Simulation summary

Task: estimate the r2SCAN result for SiGe (F-43m) at 6.25% Be occupancy of the Ge site (1.5×10²¹ Be atoms per cm³) (long-range-ordered alloy, periodic impurities in the neutral charge state, lattice vectors from r2SCAN before doping, defect point group -43m) (remark: not checked against measurements).
Answer: average first-shell distance around beryllium 2.237 Å, displacement of the Be atom from its ideal lattice site 0.00 Å and mean NN distance dNN of the replaced atom (undoped host) 2.402 Å